Calculated properties

r2SCAN gives ZrHfO [P21/c, no. 14] a mean interband ε2 from 800 to 2500 nm of 26.

r2SCAN gives Al8Zn5Mo [I-4m2, no. 119] a mean interband ε2 from 800 to 2500 nm of 49.

r2SCAN predicts that LaPdGeP [P4/nmm] has a mean interband ε2 from 800 to 2500 nm of 9.1.

r2SCAN predicts that SrMgCuGe2 [I-4m2] has a mean interband ε2 from 800 to 2500 nm of 10.

r2SCAN gives AgCo2Zr2 [P4/mbm, no. 127] a mean interband ε2 from 800 to 2500 nm of 36.

r2SCAN predicts that ZnAg2 [P-3m1, no. 164] has a mean interband ε2 from 800 to 2500 nm of 2.7.

r2SCAN gives W4V5Ta [P4/mmm, no. 123] a mean interband ε2 from 800 to 2500 nm of 28.

r2SCAN gives CaLa2Rh4Ga3 [P-4m2] a mean interband ε2 from 800 to 2500 nm of 32.

r2SCAN predicts that SnPd2Ba2 [Immm, no. 71] has a mean interband ε2 from 800 to 2500 nm of 24.

r2SCAN gives BiAg5Pd6 [Immm, no. 71] a mean interband ε2 from 800 to 2500 nm of 40.

r2SCAN predicts that Ru3Sc3As2P [P-62m, no. 189] has a mean interband ε2 from 800 to 2500 nm of 11.

r2SCAN predicts that Pd6Te [R-3m, no. 166] has a mean interband ε2 from 800 to 2500 nm of 38.